LaB2N3 (space group Cm) by r2SCAN -> calculated smallest direct gap 2.02 eV
gamma-Ge3N4 (space group Fd-3m) by HSE06 -> calculated smallest direct gap 3.49 eV
ThZrCl8 (space group I-4m2) by HSE06 -> calculated smallest direct gap 4.13 eV
LiNbO3-type LiReO3 by HSE06 -> calculated smallest direct gap 0.79 eV